Relaxed structures from a DFT study of C on Si's site next to Ga on Si's site in SiC (P63mc)

They can include metastable forms and reference structures, such as a clean host or a free molecule. Learned potentials proposed many of the starting structures, and made any amorphous part.

A periodic cell (C201GaSi198, net moment 1 μB), relaxed in DD-r2SCAN (15.1% exact exchange):
400
Lattice="15.3472 0 0 -7.6736 13.291 0 0 0 20.0951" pbc="T T T"
Si 0 0 -0.001
Si 3.069 -0.001 -0.001
Si 6.138 0 -0.001
Si 9.207 0 -0.001
Si 12.278 0 -0.001
Si -1.536 2.658 0
Si 1.533 2.659 0
Si 4.605 2.659 0
Si 7.673 2.658 0
Si 10.742 2.659 -0.001
Si -3.07 5.318 -0.001
Si -0.001 5.318 0.002
Si 3.069 5.316 0.002
Si 6.139 5.318 0.002
Si 9.208 5.318 -0.002
Si -1.535 7.976 -0.002
Si 1.534 7.975 0
Si 4.603 7.975 0
Si 7.673 7.976 -0.002
Si -6.14 10.633 -0.001
Si -3.07 10.633 -0.001
Si -0.001 10.634 -0.001
Si 3.069 10.633 0
Si 6.139 10.634 -0.001
C -0.001 0 1.884
C 3.069 0 1.884
C 6.139 0 1.883
C 9.207 0 1.884
C 12.278 0 1.884
C -1.535 2.657 1.885
C 1.534 2.658 1.885
C 4.604 2.658 1.885
C 7.673 2.657 1.885
C 10.742 2.658 1.883
C -3.07 5.317 1.883
C 0 5.317 1.886
C 3.069 5.316 1.888
C 6.138 5.317 1.886
C 9.208 5.317 1.883
C -4.605 7.976 1.882
C -1.535 7.976 1.884
C 1.534 7.975 1.885
C 4.604 7.975 1.885
C 7.673 7.976 1.884
C -6.14 10.633 1.883
C -3.07 10.633 1.883
C -0.001 10.634 1.885
C 3.069 10.633 1.884
C 6.139 10.634 1.885
Si 0 1.771 2.514
Si 3.069 1.773 2.512
Si 6.138 1.771 2.514
Si 9.208 1.772 2.512
Si 12.277 1.772 2.512
Si -1.535 4.43 2.512
Si 1.534 4.428 2.516
Si 4.604 4.428 2.516
Si 7.673 4.43 2.512
Si 10.742 4.43 2.511
Si -3.07 7.089 2.511
Si -0.001 7.089 2.513
Si 3.069 7.088 2.514
Si 6.139 7.089 2.513
Si 9.208 7.089 2.511
Si -4.605 9.748 2.512
Si -1.536 9.748 2.514
Si 1.534 9.747 2.513
Si 4.604 9.747 2.513
Si 7.674 9.748 2.514
Si -6.14 12.405 2.511
Si -3.069 12.405 2.511
Si -0.002 12.406 2.515
Si 3.069 12.405 2.513
Si 6.14 12.406 2.515
C 0 1.771 4.405
C 3.069 1.772 4.401
C 6.137 1.771 4.405
C 9.208 1.771 4.401
C 12.277 1.771 4.401
C -1.536 4.43 4.402
C 1.534 4.426 4.409
C 4.604 4.426 4.409
C 7.673 4.43 4.402
C 10.743 4.43 4.401
C -3.07 7.089 4.401
C -0.001 7.089 4.404
C 3.069 7.087 4.405
C 6.139 7.089 4.404
C 9.208 7.089 4.401
C -4.605 9.748 4.404
C -1.538 9.748 4.407
C 1.533 9.747 4.404
C 4.604 9.747 4.404
C 7.676 9.748 4.407
C -6.14 12.405 4.4
C -3.069 12.405 4.4
C -0.004 12.407 4.408
C 3.069 12.405 4.404
C 6.142 12.407 4.408
Si 0.005 0.002 5.031
Si 3.069 0 5.011
Si 6.133 0.002 5.031
Si 9.207 0.001 5.025
Si 12.278 0.001 5.025
Si 1.536 2.651 5.033
Si 4.602 2.651 5.033
Si 7.674 2.657 5.022
Si 10.743 2.658 5.022
Si 13.811 2.657 5.022
Si -3.07 5.316 5.021
Si -0.001 5.315 5.024
Si 3.069 5.313 5.027
Si 6.139 5.315 5.024
Si 9.208 5.316 5.021
Si -4.605 7.975 5.022
Si -1.537 7.975 5.024
Si 1.534 7.974 5.024
Si 4.604 7.974 5.024
Si 7.674 7.975 5.024
Si -6.136 10.637 5.028
Si -3.073 10.637 5.028
Si -0.002 10.633 5.025
Si 3.069 10.633 5.024
Si 6.139 10.633 5.025
C 0.012 0.002 6.923
C 6.126 0.002 6.923
C 9.204 0.001 6.911
C 12.28 0.001 6.911
C 1.538 2.643 6.923
C 4.6 2.643 6.923
C 7.674 2.656 6.903
C 10.742 2.658 6.905
C 13.811 2.656 6.903
C -3.07 5.317 6.905
C -0.001 5.313 6.908
C 3.069 5.312 6.911
C 6.138 5.313 6.907
C 9.208 5.317 6.905
C -4.605 7.976 6.905
C -1.538 7.977 6.91
C 1.534 7.973 6.909
C 4.604 7.973 6.909
C 7.676 7.977 6.91
C -6.132 10.641 6.919
C -3.077 10.641 6.919
C -0.002 10.633 6.909
C 3.069 10.633 6.909
C 6.139 10.633 6.909
C -4.605 13.289 6.882
Si 7.664 0.887 7.536
Si 10.742 0.887 7.536
Si 13.821 0.887 7.536
Si 0 3.536 7.532
Si 3.069 3.54 7.545
Si 6.138 3.536 7.532
Si 9.207 3.544 7.533
Si 12.278 3.544 7.533
Si -1.536 6.202 7.534
Si 1.534 6.199 7.537
Si 4.603 6.199 7.537
Si 7.674 6.202 7.534
Si 10.742 6.204 7.533
Si -3.075 8.867 7.534
Si -0.001 8.86 7.536
Si 3.069 8.859 7.536
Si 6.139 8.86 7.536
Si 9.212 8.867 7.534
Si -1.535 11.519 7.54
Si 1.534 11.519 7.536
Si 4.604 11.519 7.536
Si 7.673 11.519 7.54
Si 1.569 0.864 7.564
Si 4.569 0.864 7.564
Si -4.605 11.554 7.55
C 7.638 0.885 9.425
C 10.742 0.886 9.426
C 13.847 0.885 9.425
C 0.011 3.517 9.412
C 3.069 3.542 9.432
C 6.127 3.517 9.412
C 9.206 3.544 9.423
C 12.279 3.544 9.423
C -1.536 6.204 9.424
C 1.535 6.198 9.427
C 4.603 6.198 9.427
C 7.673 6.204 9.424
C 10.742 6.209 9.424
C -3.085 8.89 9.424
C -0.001 8.861 9.426
C 3.069 8.859 9.426
C 6.138 8.861 9.426
C 9.223 8.89 9.424
C -1.53 11.516 9.428
C 1.533 11.519 9.426
C 4.604 11.519 9.426
C 7.668 11.516 9.428
C 1.705 0.78 9.487
C 4.433 0.78 9.487
C -4.605 11.693 9.471
Si 9.195 0 10.045
Si 12.29 0 10.045
Si -1.53 2.656 10.046
Si 7.668 2.656 10.046
Si 10.742 2.659 10.046
Si -3.07 5.318 10.045
Si 0.005 5.303 10.043
Si 3.069 5.309 10.05
Si 6.133 5.303 10.042
Si 9.208 5.318 10.045
Si -4.605 7.984 10.045
Si -1.54 7.985 10.044
Si 1.534 7.971 10.047
Si 4.604 7.971 10.047
Si 7.678 7.985 10.044
Si 0.001 10.632 10.047
Si 3.069 10.633 10.046
Si 6.136 10.632 10.047
Si -6.129 10.678 10.045
Si -3.08 10.678 10.045
Si -7.626 13.279 10.05
C -4.605 13.281 10.034
Si 1.56 2.622 10.051
Si 4.578 2.622 10.051
Si -1.583 13.279 10.05
C -4.605 13.142 11.617
C 6.151 0.005 11.927
C 9.209 0.001 11.929
C 12.276 0.001 11.929
C 15.334 0.005 11.927
C 1.444 2.684 11.891
C 4.694 2.684 11.891
C 7.695 2.66 11.929
C 10.742 2.66 11.93
C 13.79 2.66 11.929
C -3.073 5.321 11.929
C -0.01 5.321 11.927
C 3.069 5.307 11.933
C 6.148 5.321 11.927
C 9.211 5.321 11.929
C -4.605 7.98 11.928
C -1.539 7.979 11.927
C 1.535 7.972 11.93
C 4.603 7.972 11.93
C 7.677 7.979 11.927
C -3.067 10.629 11.923
C 0.003 10.632 11.93
C 3.069 10.632 11.93
C 6.135 10.632 11.93
C 9.205 10.629 11.923
Si -6.153 12.417 12.506
Si -3.056 12.417 12.506
Si -0.022 1.785 12.553
Ga 3.069 1.826 12.577
Si 6.159 1.785 12.553
Si 9.215 1.774 12.558
Si 12.27 1.774 12.558
Si -1.542 4.431 12.557
Si 1.523 4.427 12.556
Si 4.614 4.427 12.556
Si 7.679 4.431 12.557
Si 10.742 4.432 12.558
Si -3.071 7.091 12.558
Si -0.002 7.091 12.557
Si 3.069 7.082 12.56
Si 6.14 7.091 12.557
Si 9.209 7.091 12.558
Si -4.605 9.75 12.556
Si -1.528 9.749 12.559
Si 1.537 9.744 12.559
Si 4.601 9.744 12.559
Si 7.666 9.749 12.559
Si 0.005 12.405 12.558
Si 3.069 12.405 12.556
Si 6.133 12.405 12.558
C -0.004 1.777 14.445
C 6.142 1.777 14.445
C 9.209 1.773 14.449
C 12.276 1.773 14.449
C -1.537 4.432 14.448
C 1.533 4.426 14.448
C 4.605 4.426 14.448
C 7.675 4.432 14.448
C 10.742 4.432 14.449
C -3.07 7.091 14.448
C -0.002 7.089 14.447
C 3.069 7.087 14.45
C 6.14 7.089 14.447
C 9.208 7.091 14.448
C -4.605 9.749 14.441
C 1.534 9.746 14.449
C 4.604 9.746 14.449
C -1.536 9.751 14.446
C 7.674 9.751 14.446
C -6.122 12.421 14.409
C -3.087 12.421 14.409
C -0.002 12.406 14.446
C 3.069 12.405 14.447
C 6.139 12.406 14.446
C 3.069 1.766 14.542
Si 0.004 0.006 15.054
Si 3.069 0.009 15.082
Si 6.133 0.006 15.054
Si 9.208 0.001 15.069
Si 12.277 0.001 15.069
Si -1.536 2.66 15.07
Si 1.533 2.653 15.084
Si 4.605 2.653 15.084
Si 7.674 2.66 15.07
Si 10.742 2.659 15.071
Si -3.07 5.318 15.07
Si -0.001 5.315 15.069
Si 3.069 5.311 15.068
Si 6.138 5.315 15.069
Si 9.208 5.318 15.07
Si -4.605 7.977 15.068
Si -1.536 7.977 15.069
Si 1.534 7.973 15.07
Si 4.603 7.973 15.07
Si 7.674 7.977 15.069
Si -6.135 10.643 15.054
Si -3.074 10.643 15.054
Si 0 10.635 15.07
Si 3.069 10.633 15.07
Si 6.138 10.635 15.069
C 0.004 0 16.944
C 6.134 0 16.944
C -6.139 10.639 16.943
C -3.071 10.639 16.943
C 9.208 0 16.953
C 12.277 0 16.953
C -1.536 2.66 16.955
C 1.527 2.662 16.968
C 4.611 2.662 16.968
C 7.674 2.66 16.955
C 10.742 2.66 16.955
C -3.07 5.318 16.954
C -0.001 5.318 16.955
C 3.069 5.315 16.954
C 6.139 5.318 16.955
C 9.208 5.318 16.954
C -4.605 7.978 16.951
C -1.535 7.977 16.953
C 1.534 7.975 16.954
C 4.604 7.975 16.954
C 7.673 7.977 16.953
C 0 10.634 16.953
C 3.069 10.633 16.954
C 6.138 10.634 16.953
C -4.605 13.281 16.964
Si 1.535 0.886 17.584
Si 4.603 0.886 17.584
Si 7.671 0.886 17.578
Si 10.742 0.887 17.583
Si 13.814 0.886 17.578
Si -0.003 3.547 17.589
Si 3.069 3.544 17.587
Si 6.141 3.547 17.589
Si 9.208 3.545 17.583
Si 12.277 3.545 17.583
Si -1.535 6.204 17.583
Si 1.534 6.202 17.583
Si 4.603 6.202 17.583
Si 7.673 6.204 17.583
Si 10.742 6.205 17.582
Si -3.069 8.865 17.577
Si 0 8.862 17.582
Si 3.069 8.861 17.583
Si 6.138 8.862 17.582
Si 9.207 8.865 17.577
Si -4.605 11.518 17.585
Si -1.536 11.521 17.578
Si 1.534 11.52 17.583
Si 4.604 11.52 17.583
Si 7.674 11.521 17.578
C 1.534 0.886 19.475
C 4.604 0.886 19.475
C 7.672 0.886 19.471
C 10.742 0.886 19.473
C 13.813 0.886 19.471
C -0.003 3.546 19.478
C 3.069 3.545 19.477
C 6.141 3.546 19.478
C 9.208 3.545 19.474
C 12.277 3.545 19.474
C -1.535 6.204 19.474
C 1.534 6.203 19.475
C 4.603 6.203 19.475
C 7.673 6.204 19.474
C 10.742 6.204 19.472
C -3.07 8.863 19.469
C 0 8.862 19.473
C 3.069 8.861 19.474
C 6.138 8.862 19.473
C 9.207 8.863 19.469
C -4.605 11.516 19.475
C -1.536 11.52 19.47
C 1.534 11.519 19.473
C 4.604 11.519 19.473
C 7.674 11.52 19.47
Si -4.605 7.977 20.091

A periodic cell (C201GaSi198, charge -1), relaxed in DD-r2SCAN (15.1% exact exchange):
400
Lattice="15.3472 0 0 -7.6736 13.291 0 0 0 20.0951" pbc="T T T"
Si 0 0.001 -0.001
Si 3.07 0 0.001
Si 6.138 0 0.001
Si 9.208 0.001 0
Si 12.279 0.001 0.001
Si -1.534 2.658 0
Si 1.535 2.658 0.001
Si 4.604 2.658 0.001
Si 7.672 2.658 0.001
Si 10.743 2.658 0.001
Si -3.069 5.317 0.002
Si 0 5.316 0.002
Si 3.068 5.316 0.001
Si 6.139 5.316 0
Si 9.208 5.317 0.001
Si -4.604 7.976 0
Si -1.535 7.976 0.002
Si 1.534 7.975 0.002
Si 4.604 7.975 0.001
Si 7.674 7.976 0.001
Si -6.138 10.633 -0.001
Si -3.07 10.634 0.001
Si -0.001 10.633 0.001
Si 3.069 10.633 0.001
Si 6.14 10.634 0.002
C -0.001 0.002 1.88
C 3.069 0 1.882
C 6.14 0 1.883
C 9.21 0.001 1.881
C 12.279 0.001 1.885
C -1.534 2.658 1.885
C 1.535 2.658 1.884
C 4.604 2.659 1.883
C 7.673 2.658 1.884
C 10.743 2.659 1.885
C -3.069 5.317 1.885
C 0.001 5.316 1.886
C 3.068 5.317 1.882
C 6.14 5.318 1.881
C 9.208 5.317 1.885
C -4.604 7.976 1.885
C -1.535 7.976 1.886
C 1.534 7.975 1.885
C 4.605 7.975 1.884
C 7.674 7.976 1.885
C -6.138 10.631 1.88
C -3.07 10.634 1.884
C -0.001 10.631 1.882
C 3.07 10.633 1.884
C 6.14 10.634 1.886
Si 0.003 1.771 2.518
Si 3.071 1.773 2.519
Si 6.137 1.771 2.521
Si 9.207 1.772 2.515
Si 12.278 1.773 2.515
Si -1.534 4.43 2.516
Si 1.536 4.428 2.519
Si 4.604 4.433 2.513
Si 7.673 4.43 2.515
Si 10.743 4.431 2.515
Si -3.07 7.09 2.516
Si 0 7.089 2.517
Si 3.069 7.088 2.515
Si 6.14 7.089 2.515
Si 9.209 7.089 2.515
Si -4.604 9.75 2.518
Si -1.537 9.749 2.519
Si 1.534 9.747 2.515
Si 4.605 9.748 2.515
Si 7.676 9.748 2.517
Si -6.142 12.403 2.51
Si -3.069 12.406 2.519
Si 0.002 12.404 2.513
Si 3.07 12.406 2.515
Si 6.141 12.407 2.517
C 0.002 1.771 4.408
C 3.071 1.773 4.402
C 6.137 1.772 4.406
C 9.208 1.772 4.404
C 12.279 1.773 4.404
C -1.534 4.43 4.405
C 1.535 4.427 4.41
C 4.605 4.439 4.392
C 7.674 4.431 4.404
C 10.743 4.431 4.404
C -3.07 7.089 4.405
C -0.001 7.088 4.407
C 3.069 7.091 4.403
C 6.141 7.092 4.404
C 9.209 7.089 4.405
C -4.604 9.749 4.408
C -1.538 9.75 4.41
C 1.536 9.746 4.403
C 4.606 9.748 4.404
C 7.677 9.748 4.408
C -6.148 12.4 4.387
C -3.069 12.406 4.402
C 0.008 12.401 4.392
C 3.073 12.406 4.404
C 6.142 12.408 4.408
Si 0.008 0 5.037
Si 9.208 -0.001 5.028
Si 12.28 0.001 5.029
Si 1.542 2.649 5.04
Si -1.532 2.657 5.028
Si 4.603 2.667 5.041
Si 7.668 2.656 5.03
Si 10.742 2.658 5.027
Si -3.069 5.317 5.026
Si 0.002 5.314 5.03
Si 3.072 5.317 5.028
Si 6.138 5.317 5.028
Si 9.207 5.316 5.027
Si -4.604 7.978 5.028
Si -1.536 7.978 5.03
Si 1.535 7.975 5.027
Si 4.605 7.975 5.025
Si 7.675 7.977 5.029
Si -6.135 10.64 5.037
Si -3.074 10.644 5.04
Si 0.001 10.635 5.028
Si 3.07 10.634 5.025
Si 6.142 10.635 5.028
Si -4.613 13.286 5.025
Si -1.528 13.286 5.041
C -0.001 0.004 6.928
C 9.224 0.002 6.913
C 12.283 0.003 6.914
C 1.542 2.645 6.928
C -1.533 2.658 6.91
C 4.601 2.749 6.885
C 7.671 2.657 6.91
C 10.744 2.659 6.91
C -3.07 5.317 6.91
C -0.001 5.313 6.914
C 3.061 5.332 6.911
C 6.148 5.33 6.913
C 9.21 5.317 6.91
C -4.604 7.977 6.91
C -1.538 7.976 6.914
C 1.534 7.975 6.91
C 4.605 7.978 6.909
C 7.678 7.978 6.914
C -6.137 10.63 6.928
C -3.078 10.646 6.928
C 0.009 10.618 6.911
C 3.072 10.633 6.909
C 6.14 10.634 6.911
C -4.684 13.245 6.852
C -1.458 13.244 6.885
Si 7.666 0.873 7.53
Si 10.747 0.886 7.537
Si 13.82 0.885 7.54
Si 0.01 3.533 7.54
Si 6.123 3.545 7.53
Si 9.201 3.541 7.536
Si 12.279 3.544 7.537
Si 3.082 3.552 7.535
Si -1.535 6.202 7.538
Si 1.534 6.205 7.537
Si 4.604 6.203 7.535
Si 7.675 6.207 7.537
Si 10.743 6.205 7.537
Si -3.074 8.876 7.54
Si 0.002 8.86 7.537
Si 3.069 8.861 7.536
Si 6.141 8.862 7.537
Si 9.211 8.869 7.54
Si -1.522 11.526 7.535
Si 1.535 11.519 7.535
Si 4.606 11.52 7.537
Si 7.675 11.52 7.543
Si 1.574 0.853 7.564
Ga 4.577 0.871 7.586
Si -4.613 11.57 7.564
C 7.629 0.88 9.428
C 10.741 0.885 9.429
C 13.847 0.884 9.43
C 0.019 3.514 9.43
C 3.07 3.548 9.43
C 6.111 3.509 9.428
C 9.201 3.541 9.428
C 12.28 3.542 9.428
C -1.535 6.203 9.429
C 1.534 6.201 9.429
C 4.603 6.201 9.427
C 7.671 6.202 9.429
C 10.742 6.207 9.428
C -3.087 8.893 9.43
C -0.002 8.861 9.429
C 3.069 8.861 9.428
C 6.139 8.862 9.428
C 9.223 8.892 9.43
C -1.532 11.518 9.43
C 1.533 11.519 9.427
C 4.605 11.519 9.428
C 7.67 11.517 9.433
C 1.707 0.786 9.502
C -4.605 11.719 9.502
C 4.416 0.778 9.604
Si 9.185 0.001 10.044
Si 12.289 0 10.046
Si 7.656 2.649 10.042
Si -1.526 2.653 10.047
Si 10.74 2.657 10.046
Si -3.07 5.316 10.047
Si 0.007 5.304 10.046
Si 3.07 5.311 10.047
Si 6.128 5.297 10.044
Si 9.205 5.315 10.046
Si -4.605 7.985 10.047
Si -1.542 7.988 10.046
Si 1.532 7.973 10.047
Si 4.605 7.972 10.046
Si 7.679 7.985 10.046
Si -0.005 10.637 10.047
Si 3.067 10.635 10.046
Si 6.14 10.634 10.048
C 3.074 0.003 10.084
Si 1.575 2.617 10.05
Si 4.559 2.601 10.066
Si -6.121 10.686 10.054
Si -3.085 10.688 10.05
Si -7.619 13.28 10.054
Si -1.607 13.282 10.066
C -4.616 13.285 11.752
C 9.205 0 11.932
C 12.278 0 11.931
C -1.535 2.658 11.932
C 1.534 2.659 11.932
C 4.601 2.668 11.948
C 7.67 2.657 11.931
C 10.741 2.658 11.932
C -3.071 5.316 11.932
C 0 5.314 11.931
C 3.069 5.318 11.933
C 6.137 5.314 11.932
C 9.207 5.316 11.932
C -4.605 7.975 11.932
C -1.537 7.976 11.931
C 1.534 7.975 11.932
C 4.603 7.974 11.932
C 7.674 7.976 11.931
C -3.07 10.633 11.932
C 0.001 10.632 11.933
C 3.069 10.633 11.932
C 6.137 10.632 11.933
C 9.205 10.632 11.934
C -1.528 13.285 11.948
C 7.67 13.289 11.934
Si 3.069 1.754 12.515
Si -6.127 12.412 12.518
Si -3.086 12.415 12.515
Si 0.001 1.771 12.555
Si 6.134 1.77 12.558
Si 9.204 1.772 12.557
Si 12.277 1.772 12.558
Si -1.535 4.429 12.558
Si 1.537 4.428 12.557
Si 4.601 4.43 12.563
Si 7.671 4.428 12.557
Si 10.741 4.43 12.559
Si -3.071 7.089 12.558
Si -0.002 7.088 12.556
Si 3.068 7.088 12.559
Si 6.139 7.087 12.556
Si 9.208 7.088 12.558
Si -4.605 9.749 12.555
Si 1.533 9.747 12.559
Si 4.603 9.746 12.559
Si 7.673 9.748 12.557
Si -1.536 9.75 12.557
Si -0.002 12.403 12.563
Si 3.067 12.406 12.556
Si 6.139 12.404 12.557
C -0.002 1.773 14.446
C 3.067 1.756 14.423
C 6.14 1.773 14.45
C 12.277 1.772 14.45
C -1.536 4.43 14.45
C 1.535 4.429 14.449
C -3.07 7.088 14.45
C -0.001 7.088 14.448
C 6.138 7.089 14.449
C 9.207 7.088 14.45
C -4.605 9.745 14.446
C -1.536 9.748 14.449
C 7.673 9.748 14.449
C -6.129 12.411 14.424
C -3.084 12.412 14.423
C 3.069 12.405 14.449
C 6.139 12.405 14.449
C 9.207 1.772 14.45
C 4.602 4.432 14.454
C 7.672 4.43 14.45
C 10.742 4.43 14.45
C 3.069 7.089 14.451
C 1.534 9.746 14.451
C 4.603 9.747 14.45
C 0 12.403 14.454
Si 0.004 0 15.058
Si 3.068 -0.001 15.063
Si 6.132 0 15.058
Si 9.207 -0.001 15.071
Si 12.278 0 15.069
Si -1.535 2.658 15.068
Si 1.537 2.653 15.058
Si 4.6 2.653 15.058
Si 7.672 2.658 15.07
Si 10.742 2.658 15.07
Si -3.07 5.316 15.07
Si 0 5.315 15.069
Si 3.069 5.316 15.071
Si 6.137 5.316 15.071
Si 9.207 5.316 15.07
Si -4.605 7.975 15.068
Si -1.536 7.976 15.069
Si 1.534 7.975 15.07
Si 4.604 7.974 15.07
Si 7.673 7.975 15.069
Si -6.137 10.637 15.058
Si -3.074 10.638 15.058
Si -0.001 10.633 15.071
Si 3.069 10.633 15.07
Si 6.139 10.633 15.069
C 0.002 -0.001 16.947
C 3.068 0 16.949
C 1.537 2.656 16.947
C 4.6 2.656 16.947
C -6.139 10.636 16.947
C -3.07 10.636 16.947
C -1.539 13.289 16.947
C 9.208 0 16.955
C 12.277 0 16.954
C -1.535 2.658 16.953
C 7.673 2.658 16.954
C 10.743 2.658 16.955
C -3.07 5.317 16.955
C 0 5.316 16.954
C 3.068 5.317 16.956
C 6.138 5.317 16.955
C 9.208 5.317 16.955
C -4.604 7.975 16.953
C -1.535 7.975 16.954
C 1.534 7.975 16.955
C 4.604 7.975 16.955
C 7.673 7.975 16.954
C -0.001 10.632 16.956
C 3.069 10.633 16.955
C 6.138 10.633 16.954
Si 1.535 0.886 17.579
Si 4.603 0.886 17.58
Si 7.671 0.885 17.58
Si 10.743 0.886 17.584
Si 13.814 0.885 17.58
Si 0.002 3.543 17.58
Si 3.069 3.543 17.581
Si 6.136 3.543 17.58
Si 9.207 3.544 17.584
Si 12.278 3.544 17.584
Si -1.535 6.203 17.584
Si 1.534 6.203 17.584
Si 4.603 6.202 17.584
Si 7.673 6.203 17.584
Si 10.743 6.203 17.584
Si -3.07 8.863 17.58
Si -0.001 8.861 17.584
Si 3.069 8.861 17.584
Si 6.139 8.861 17.584
Si 9.208 8.863 17.58
Si -4.604 11.52 17.579
Si -1.536 11.519 17.581
Si 1.534 11.519 17.584
Si 4.604 11.519 17.584
Si 7.674 11.52 17.58
C 1.535 0.886 19.47
C 4.604 0.886 19.47
C 7.673 0.886 19.471
C 10.744 0.886 19.473
C 13.813 0.886 19.47
C 0.001 3.544 19.472
C 3.069 3.544 19.471
C 6.138 3.544 19.471
C 9.208 3.544 19.474
C 12.278 3.545 19.474
C -1.535 6.203 19.475
C 1.534 6.203 19.474
C 4.604 6.203 19.474
C 7.674 6.203 19.473
C 10.743 6.203 19.474
C -3.069 8.862 19.472
C 0 8.86 19.474
C 3.069 8.861 19.474
C 6.139 8.861 19.474
C 9.208 8.861 19.47
C -4.604 11.519 19.47
C -1.536 11.519 19.471
C 1.534 11.519 19.474
C 4.604 11.519 19.474
C 7.674 11.519 19.471
